Calculated properties

Compound & Case & Method & Remark & Energy barrier to migrate 10 Å from the most stable site [eV] \\
\hline
an extra Y atom in amorphous In2O3 & charge +3, mean over cells & PBEsol on r2SCAN geometries & not checked against measurements; a learned potential made the glass & 3.39 \\
one excess Ni atom in amorphous carbon hydrogenated to 36 at.% H & q = 0, mean over supercells & DD-PBE0 on r2SCAN geometries & not checked against measurements; the glass is a bond-switching model; charge or spin leaves the guest in some cells; an electronic state is unsure; a lower path may be missing & 2.55 \\
Ni interstitial in hydrogenated amorphous silicon carbonitride (a-SiCN:H, 39 at.% H) & q = 0, mean over supercells & DFT (r2SCAN) & not checked against measurements; the glass is a bond-switching model & 1.82 \\
Ta_i in amorphous InGaZnO$_{4}$ & q = +5, mean over supercells & PBEsol on r2SCAN geometries & not checked against measurements; a learned potential made the glass; a saddle is unconfirmed; a lower path may be missing & 5.62 \\
Zr interstitial in hydrogenated amorphous silicon carbonitride (a-SiCN:H, 39 at.% H) & q = 0, mean over supercells & r2SCAN+rVV10 on r2SCAN geometries & not checked against measurements; the glass is a bond-switching model; a lower path may be missing & 5.35 \\
an extra Fe atom in organosilicate glass (SiCOH) with CH2 as a quarter of its bridges & charge 0, mean over cells & DD-PBE0 on r2SCAN geometries & not checked against measurements; the glass is a bond-switching model; an electronic state is unsure; a lower path may be missing & 2.78 \\
Ru_i in amorphous La$_{2}$O$_{3}$ & q = +2, mean over supercells & DFT (r2SCAN) & not checked against measurements; a learned potential made the glass; a lower path may be missing; may be too low, as a lower state was found; a saddle is unconfirmed; the glass settles at the lowest site, which raises the barrier & 4.21 \\
single Al interstitial in borosilicate glass containing four B per 15 Si atoms & q = +1, mean over supercells & DFT (r2SCAN) & not checked against measurements; the glass is a bond-switching model & 2.37 \\
Ca_i in amorphous HfO$_{2}$ & q = +2, mean over supercells & r2SCAN+rVV10 on r2SCAN geometries & not checked against measurements; a learned potential made the glass; a lower path may be missing & 4.00 \\
Ru_i in amorphous Zn$_{2}$SiO$_{4}$ & q = +2, mean over supercells & r2SCAN+rVV10 on r2SCAN geometries & not checked against measurements; a learned potential made the glass; a lower path may be missing & 2.75 \\
interstitial Cr in a-SiN:H with 20 at.% H & q = 0, mean over supercells & HSE06 on r2SCAN geometries & not checked against measurements; the glass is a bond-switching model; a lower path may be missing; the guest binds to a flaw of the glass in some cells & 2.70 \\